Simulation summary

formula	space group	system	functional	remark	result
Ba2CuO3	#71	-	r²SCAN	-	unit-cell edge length a 3.800 angstrom; lattice constant b 4.118 angstrom; c 13.05 angstrom
Ga2Pt2ScZn2	#166	(0001) surface, 13.8 Å film	HSE06	doubtful: it includes the strain energy of another functional's geometry	surface energy γ 1.28 J m⁻²
Ag3Cu2	#139	(110) surface, 4.0 Å film	MACE-MPA-0 (machine-learned potential)	-	surface energy γ 0.94 J m⁻²
Pt3RhSc3	#148	Au_Rh center (14-fold site), 1 in 4	GGA-PBEsol	-	electronic density of states near the Fermi level (within about 0.4 eV) 0.516 states/eV per atom
Zr2V3Ru	P63/mmc	Hf substituting for Zr, 1 in 12	r²SCAN	-	electronic density of states near the Fermi level (within about 0.4 eV) 0.954 states/eV per atom
O4RuW	#65	-	r²SCAN	-	heat of formation -1.70 eV/atom
BaBi2Mn2	#139	Sb_Bi center, 1 in 10	r2SCAN+rVV10	not the ground state; doubtful: it includes the strain energy of another functional's geometry	energy of substitution -0.44 eV
Al3Nb2Ni	#194	-	GGA-PBEsol	-	heat of formation -0.52 eV/atom
Hf5MoSi4	P4/m	-	GGA-PBEsol	-	electronic density of states near the Fermi level (within about 0.4 eV) 0.463 states/eV per atom
Ni2Si2TiW	#11	(010) surface, 3.6 Å film	GAM	doubtful: it includes the strain energy of another functional's geometry	surface energy γ 2.88 J m⁻²
Cd3Hg2S2Se4Zn	#1	-	r²SCAN	-	v_t (polycrystal) 1.668 km s⁻¹; Debye temperature Θ_D from the average sound velocity 187.0 K
SSeTa	#160	two-dimensional crystal, 2 layers	r2SCAN+D3(BJ)	-	nearest-neighbor distance averaged over all atoms 2.510 angstrom; vertical height h between the lowest and highest atoms 9.509 angstrom; average interlayer spacing 6.298 angstrom
Ge2SnYb2	#127	Si_Ge center, 1 in 12	r²SCAN	doubtful: the average over energy may be far from the value at the Fermi level itself, and can even change the other way	electronic density of states near the Fermi level (within about 0.4 eV) 4.205 states/eV per atom
AgBaMg	#62	(001) surface, 17.9 Å film	r2SCAN+SOC	-	electron work function 2.22 eV
Y3ScO6	R-3	Ir substituting for Sc (site 1 of 2), 1 in 4	PET-OMat-S+D3(BJ) (machine-learned potential)	-	energy of substitution 7.84 eV
CdCsCuSe2	#12	neutral V_Cu center, 30-atom cell, from the pure elements	r2SCAN+D4	doubtful: it includes the strain energy of another functional's geometry	defect formation energy 1.03 eV
ordered AgTa0.75Nb0.25O3	#229	-	SevenNet-l3i5 (machine-learned potential)	doubtful: the cell and its end members may not have kept one structure	E_mix (ref. AgTaO3 and AgNbO3, both Pm-3m) -0.113 meV/atom
AlB2-type BaGa2	P6/mmm	-	PET-OMAD-S (machine-learned potential)	-	heat of formation -0.46 eV/atom
A15 Nb3Si	-	Bi_Si center, 25% Bi	HISS	-	electronic density of states near the Fermi level (within about 0.4 eV) 0.747 states/eV per atom
CrV3Zr2	#166	Hf_Zr center, 1 in 8	GGA-PBEsol	-	energy of substitution -0.09 eV
Cl6KNiRh	#149	neutral V_Cl center, 27-atom cell	WC	-	net spin magnetic moment per cell 5 μ_B; maximum local spin moment 1.421 μ_B
ordered TiRhAs0.5P0.5	#115	-	LDA	-	calculated band-gap energy 0.78 eV
V2CdCl6	C2/m	Ti substituting for V, 1 in 6	DD-r2SCANH	not the ground state	calculated widest gap in the density of states around E_F 3.201 eV; calculated E_gap (HOMO-LUMO) 3.201 eV; net spin magnetic moment per cell 15 μ_B; maximum local spin moment 2.695 μ_B
Na2S4SnZn	#121	-	HSEsol	-	conduction-band effective mass 0.27 m₀
Y3MoO6	R-3	-	LAK	doubtful: it includes the strain energy of another functional's geometry	heat of formation -3.45 eV/atom
Mg4NiRh	#97	neutral Ni_Mg center, 24-atom cell, from the pure elements	GGA-PBEsol	-	defect formation energy 1.12 eV
ordered InSe0.75S0.25	-	As_Se center (site 3 of 3) in a sheet, 1 in 12	GGA-PBEsol	-	energy of substitution 1.88 eV
Co4Fe3Pd3	#156	-	BEEF-vdW	-	electronic density of states near the Fermi level (within about 0.4 eV) 1.052 states/eV per atom; degree of spin polarisation around E_F -67.89 %; maximum local spin moment 2.737 μ_B
η-uranic oxide	-	H_O center (site 1 of 3), 1 in 24	GGA-PBEsol	-	net spin magnetic moment per cell 1 μ_B; maximum local spin moment 0.293 μ_B
MgAuIn	F-43m	Sn substituting for In, 1 in 16	HISS	doubtful	electronic density of states near the Fermi level (within about 0.4 eV) 0.382 states/eV per atom
In4Al3P7	R3m	neutral O interstitial, 42-atom cell, from the pure elements	r²SCAN	-	defect formation energy -2.39 eV
AsS6Sb3	#11	Br_S center (site 3 of 6), 1 in 24	rVV10	doubtful	energy of substitution -0.53 eV